When La6RuGa2 (P-62m) is calculated with DFT-r2SCAN, the La–Ru nearest-neighbor distance is 3.01 Å and the La–Ga nearest-neighbor distance is 3.16 Å.
When SrGa5 (I4/mmm) is calculated with DFT-r2SCAN, the NN Ga–Ga separation is 2.45 Å and the Sr–Ga nearest-neighbor distance is 3.33 Å.
When Ba₆NiIn₂ (P2₁/c) is calculated with DFT-r2SCAN, the Ba–Ni nearest-neighbor distance is 3.02 Å and the Ba–In nearest-neighbor distance is 3.56 Å.
When NiTiVS₄ (Imma) is calculated with DFT-r2SCAN, the Ni–S nearest-neighbor distance is 2.19 Å, the V–S nearest-neighbor distance is 2.41 Å and the Ti–S nearest-neighbor distance is 2.44 Å.
We ran DFT-r2SCAN on SrPd₂AuGe (P4/nmm) and found that its Pd–Ge nearest-neighbor distance is 2.48 Å, its Au–Ge nearest-neighbor distance is 2.51 Å and its Sr–Au nearest-neighbor distance is 3.15 Å.
We ran r2SCAN+rVV10 on Y₆SbP₂Te₃ (C2/m) and found that its Y–P nearest-neighbor distance is 2.77 Å, its Y–Sb nearest-neighbor distance is 2.98 Å and its Y–Te nearest-neighbor distance is 3.04 Å.
When ScCo2RhC (P4/mmm) is calculated with DFT-r2SCAN, the Co–C nearest-neighbor distance is 1.91 Å, the Rh–C nearest-neighbor distance is 2.06 Å and the Sc–Rh nearest-neighbor distance is 2.70 Å.
When Hf₆MnFe₅ (Immm) is calculated with DFT-r2SCAN, the Hf–Fe nearest-neighbor distance is 2.70 Å and the Hf–Mn nearest-neighbor distance is 2.70 Å.
When tripod kagome Gd₃Mg₂Sb₃O₁₄ is calculated with DFT-r2SCAN, the Sb–O nearest-neighbor distance is 1.94 Å, the Mg–O nearest-neighbor distance is 2.00 Å and the Gd–O nearest-neighbor distance is 2.30 Å.
We ran DFT-r2SCAN on ZrFe₄Au (F-43m) and found that its NN Fe–Fe separation is 2.45 Å, its Fe–Au nearest-neighbor distance is 2.89 Å and its Zr–Fe nearest-neighbor distance is 2.89 Å.
We ran r2SCAN+rVV10 on C₄H₁₄N₂O₆S₂Zn (C2/c) and found that its N–H nearest-neighbor distance is 1.04 Å, its H–C nearest-neighbor distance is 1.09 Å, its O–S nearest-neighbor distance is 1.52 Å and its Zn–O nearest-neighbor distance is 1.94 Å.
When Sc₂NiRh₃ (R-3m) is calculated with DFT-r2SCAN, the Ni–Rh nearest-neighbor distance is 2.48 Å and the Sc–Rh nearest-neighbor distance is 2.87 Å.
When Rb₂MgZn₂S₄ (C2/m) is calculated with DFT-r2SCAN, the Zn–S nearest-neighbor distance is 2.28 Å, the Mg–S nearest-neighbor distance is 2.60 Å and the Rb–S nearest-neighbor distance is 3.39 Å.
We ran DFT-r2SCAN on Hf4Zn (I4/mmm) and found that its Hf–Zn nearest-neighbor distance is 2.88 Å and its NN Hf–Hf separation is 3.10 Å.
We ran DFT-r2SCAN on TaFeCoIn (F-43m) and found that its Fe–In nearest-neighbor distance is 2.67 Å, its Ta–Co nearest-neighbor distance is 2.67 Å and its Ta–Fe nearest-neighbor distance is 2.67 Å.
We ran DFT-r2SCAN on Ca2Ag4Zn5 (Fmmm) and found that its Ag–Zn nearest-neighbor distance is 2.63 Å, its NN Zn–Zn separation is 2.67 Å and its Ca–Ag nearest-neighbor distance is 3.09 Å.
When Sr₂VCl₆ (P2₁/c) is calculated with r2SCAN+U+rVV10, the V–Cl nearest-neighbor distance is 2.46 Å and the Sr–Cl nearest-neighbor distance is 2.90 Å.
When Y2PdPt4Al3 (P-4m2) is calculated with DFT-r2SCAN, the Pt–Al nearest-neighbor distance is 2.42 Å, the Pd–Pt nearest-neighbor distance is 2.68 Å and the Y–Pt nearest-neighbor distance is 3.00 Å.
We ran DFT-r2SCAN on Y3In5O12 (Ia-3d) and found that its In–O nearest-neighbor distance is 2.03 Å and its Y–O nearest-neighbor distance is 2.43 Å.
When RhSiTe (P2₁/c) is calculated with DFT-r2SCAN, the Rh–Si nearest-neighbor distance is 2.37 Å and the Si–Te nearest-neighbor distance is 2.66 Å.
We ran r2SCAN+rVV10 on Ca₆PdSb₂ (P-62m) and found that its Ca–Pd nearest-neighbor distance is 3.03 Å and its Ca–Sb nearest-neighbor distance is 3.19 Å.
When Ba4SrPt (Cmcm) is calculated with DFT-r2SCAN, the Ba–Pt nearest-neighbor distance is 3.06 Å and the Ba–Sr nearest-neighbor distance is 4.42 Å.
When CsCuTe₃ (C2/c) is calculated with r2SCAN+rVV10, the Cu–Te nearest-neighbor distance is 2.51 Å, the NN Te–Te separation is 2.85 Å and the Cs–Cu nearest-neighbor distance is 3.66 Å.
We ran r2SCAN+rVV10 on Fr2RbScAt6 (Fm-3m) and found that its Sc–At nearest-neighbor distance is 2.96 Å, its Rb–At nearest-neighbor distance is 3.44 Å and its Fr–At nearest-neighbor distance is 4.53 Å.
We ran DFT-r2SCAN on La₃Zn₄Si₂ (C2/m) and found that its Zn–Si nearest-neighbor distance is 2.49 Å and its La–Zn nearest-neighbor distance is 3.15 Å.
When Cs₃TcN₃ (C2/m) is calculated with r2SCAN+rVV10, the Tc–N nearest-neighbor distance is 1.77 Å and the Cs–N nearest-neighbor distance is 2.93 Å.
We ran r2SCAN+rVV10 on RbTmCl₄ (C2/c) and found that its Tm–Cl nearest-neighbor distance is 2.49 Å and its Rb–Cl nearest-neighbor distance is 3.18 Å.
We ran r2SCAN+rVV10 on MgZrBi₂ (P4/mmm) and found that its NN Bi–Bi separation is 3.16 Å, its Zr–Bi nearest-neighbor distance is 3.17 Å and its Mg–Bi nearest-neighbor distance is 3.23 Å.
When K3Na2LiTeO6 (Cc) is calculated with DFT-r2SCAN, the Li–O nearest-neighbor distance is 1.90 Å, the Te–O nearest-neighbor distance is 1.94 Å, the Na–O nearest-neighbor distance is 2.27 Å and the K–O nearest-neighbor distance is 2.57 Å.
We ran r2SCAN+rVV10 on NpI₂Br (C2/m) and found that its Np–Br nearest-neighbor distance is 2.88 Å and its Np–I nearest-neighbor distance is 3.12 Å.
We ran r2SCAN+rVV10 on Fr₂NiVS₄ (Fddd) and found that its V–S nearest-neighbor distance is 2.17 Å, its Ni–S nearest-neighbor distance is 2.23 Å and its Fr–S nearest-neighbor distance is 3.57 Å.
When AmClF₂ (Cmcm) is calculated with DFT-r2SCAN, the Am–F nearest-neighbor distance is 2.39 Å and the Am–Cl nearest-neighbor distance is 2.82 Å.